DFT results

When the (10-10) facet of ZrN (zirconium mononitride) in P63/mmc (8.2 Å slab) is calculated with DFT-PBE, the density of states within about 0.2 eV of the Fermi energy is 0.385 states/eV per atom. We ran WC on the (010) facet of Hf2ZrCN2 in Imm2 (6.9 Å slab) and found that its density of states within about 0.2 eV of the Fermi energy is 0.279 states/eV per atom. We ran DFT-r2SCAN on the (11-20) surface of Ti4HgPbC2 in P-6m2 (6.3 Å film) and found that its density of states within about 0.2 eV of the Fermi energy is 0.884 states/eV per atom. We ran optB88-vdW on the (001) surface of marcasite FeTe2 in Pnnm (7.7 Å film) and found that its density of states within about 0.2 eV of the Fermi energy is 0.400 states/eV per atom, its spin polarization near the Fermi level is -84.69 % and its highest spin moment of any atom is 2.104 Bohr magnetons. We ran DFT-r2SCAN on the (001) surface of PdAs2 in Pa-3 (12.2 Å film) and found that its density of states within about 0.2 eV of the Fermi energy is 0.254 states/eV per atom. When B2 cobalt aluminide in Pm-3m is calculated with revPBE, the density of states within about 0.2 eV of the Fermi energy is 0.395 states/eV per atom. When the (11-20) facet of PtPd2Bi3 in R-3c (11.2 Å slab) is calculated with DFT-PBE (remark: doubtful), the density of states within about 0.2 eV of the Fermi energy is 0.688 states/eV per atom. We ran DFT-PBEsol on LiBC5 in Amm2 and found that its density of states within about 0.2 eV of the Fermi energy is 0.023 states/eV per atom. We ran DFT-PBE on the (100) facet of orthorhombic nickel germanide in Pnma (5.4 Å slab) and found that its density of states within about 0.2 eV of the Fermi energy is 0.677 states/eV per atom. When the (0001) facet of HfZr3 in P63/mmc (7.6 Å slab) is calculated with DFT-PBEsol, the density of states within about 0.2 eV of the Fermi energy is 1.598 states/eV per atom. When a film with its surfaces parallel to the (11-20) planes of AuAg (approximately 9 Å thick, {110} in cubic notation, with magnesium replacing the outermost silver) is calculated with DFT-PBEsol, the density of states within about 0.2 eV of the Fermi energy is 0.305 states/eV per atom. We ran DFT-r2SCAN on the (100) surface of VTaO4 in Cmmm (13.2 Å film) and found that its density of states within about 0.2 eV of the Fermi energy is 0.333 states/eV per atom, its spin polarization near the Fermi level is 91.22 % and its highest spin moment of any atom is 1.984 Bohr magnetons.